First-principles data

Crystal, System, Functional, Remark, Result
α-cristobalite SiO2(101) surface with 4.9 single silanol groups per nm², "C atom (in a molecule with no bond to the surface; bonded to 3 H and C; one of 2 alike) of intact adsorbed acetylacetone (enol), coverage 0.61 per nm²", PBEsol ΔSCF on r2SCAN+rVV10 geometries, "its lab check passed, but had no case like this", "C 1s core ionization energy (relative to the vacuum level of the surface with no adsorbate, calibrated using one experimental peak) 290.80 eV"
bare Mo(110), "C atom (in C2H5Zn; bonded to 3 H and C) of the adsorbed product of the step ZnEt2 → ZnEt* + Et*, coverage 0.89 per nm²", RPBE ΔSCF on r2SCAN+rVV10 geometries, "its lab check passed, but had no case like this; the product may have lower forms; a charge-transfer final state, so the main line may lie higher", carbon 1s electron binding energy below the Fermi level after calibration against a single experimental peak 284.40 eV
"O-precovered Ru(0001) (0.25 ML, hcp sites, 2×2)", "C atom (bonded to 3 H and C; one of 4 alike) of intact adsorbed SiH3(NiPr2), coverage 0.99 per nm²", r2SCAN ΔSCF on r2SCAN+rVV10 geometries, "its lab check passed, but had no case like this; at best metastable, as a reacted form is lower; the hole is probably overscreened in this small cell", carbon 1s electron binding energy below the Fermi level after calibration against a single experimental peak 284.35 eV
hydroxylated m-HfO2(-111) with terminal and bridging OH coverages of 2.3 and 2.3 nm⁻², "C atom (in C8H21HfN2O; bonded to 2 H, N and C; one of 4 alike) of the adsorbed product of the step O-Hf(NEt2)3* + H2O → O-Hf(NEt2)2(OH)* + HNEt2 (earlier: Hf(NEt2)4 binds at O-H and loses NEt2 as HNEt2), coverage 0.76 per nm²", HSE06 ΔSCF on r2SCAN+rVV10 geometries, "its lab check passed, but had no case like this; the product may have lower forms", "C 1s core ionization energy (relative to the vacuum level of the surface with no adsorbate, calibrated using one experimental peak) 290.76 eV"
a-Al2O3 functionalized with OH at 7.2 groups/nm², "C atom (bonded to 3 H and C; one of 2 alike) of intact adsorbed SiH3(NEt2), coverage 0.90 per nm²", PBEsol ΔSCF on r2SCAN+rVV10 geometries, "its lab check passed, but had no case like this; one small patch, and a learned potential made the glass; the surface is metastable, as it has a lower form", "C 1s core ionization energy (relative to the vacuum level of the surface with no adsorbate, calibrated using one experimental peak) 290.13 eV"